Simulation summary

a bilayer of GaSe-type Ga2SSe (Se-Ga-Ga-S from the bottom) on HfS2 in AbC BccB stacking, sites lettered from the bottom, anions in capitals, strained to a common lattice / HSE06 on r2SCAN+rVV10 geometries (remark: not checked against measurements) / VBM relative to the vacuum level above (at 0.21 of the way from Γ to K) -6.607 eV / layer 1 contribution to the VBM (layers counted from the bottom) 9 % / layer 2 contribution to the VBM (layers counted from the bottom) 91 % / conduction band edge at M with respect to the vacuum level above the slab -5.120 eV / layer-resolved CBM weight (layer 1, numbered bottom to top) 100 % / layer-resolved CBM weight (layer 2, numbered bottom to top) 0.00 %
bare Cu(100), ordered monolayer of the carboxylic acid C13H23F3O2 (R-COOH → RCOO* + ½ H2, R = 12,12,12-trifluorododecyl), 3.16 molecules per nm², 1 per cell / rev-vdW-DF2 (remark: this kind of calculation missed its lab check) / adlayer thickness from the outermost atom of the uncoated surface to that of the adsorbates, disregarding hydrogen 12.3 Å
gaseous Al(C2H5)2(PH2) / ωB97X-D3(BJ) / electric dipole magnitude 1.65 D
SiH₃SiH₂SiH₂–H bond-breaking step Si₃H₈* → SiH₃SiH₂SiH₂* + H* on Si-terminated NiSi₂(111) with 5.2 CH₂CHCH₂ nm⁻² preadsorbed, 1.15 nm² of surface per periodic cell / RPBE//rev-vdW-DF2 (remark: the surface itself rearranges; the layer has a lower arrangement that the search missed; the search may have missed a lower arrangement of the layer; the barrier may be too low, as DFT didn't follow the whole path) / reverse E_a relative to isolated adsorbed products 2.57 eV
rock-salt MgO with 2 Zr and 4 Li on Mg sites in a 16-formula-unit supercell, minimum-energy arrangement found, unstressed, SG C2/m, axes of the pseudocubic cell labeled a ≤ b ≤ c, single domain, T = 0 K, fixed strain / PBEsol (remark: the same calculation in r2SCAN+rVV10 missed its lab check; r2SCAN+rVV10 misses the rise in permittivity seen in real (Be,Mg)O films) / smallest principal component of the static permittivity tensor 13.8 / middle eigenvalue of ε_static 14.0 / largest principal static dielectric constant 15.1
bond-breaking step N₂O* → NO* + nitrogen adatom on ruthenium (0001) with a preadsorbed CH₃ density of 5.9 nm⁻², 1.02 nm² of surface per periodic cell / rev-vdW-DF2 / length of the breaking N-N bond at the TS 1.71 Å / modulus of the imaginary harmonic frequency of the transition structure on a rigid slab 283 cm⁻¹ / q_ads(TS), net Bader charge -1.26 e / ZPE correction to E_a,fwd -0.02 eV
a single Ti adatom on Pt(111) under 1.5% of biaxial compression / PBEsol (remark: not checked against measurements) / ΔE_hop, easy direction 0.243 eV
clean Mo(110), C atom (in CH3; bonded to 3 H, and to 3 Mo of the surface) of reacted SiMe3F (split into C2H6FSi (on Mo) and CH3 (on Mo)), surface coverage 0.89 nm⁻² / RPBE ΔSCF on r2SCAN+rVV10 geometries (remark: its lab check passed, but had no case like this; other products may be lower) / C 1s core-level binding energy relative to E_F (calibrated against one experimental peak) 284.22 eV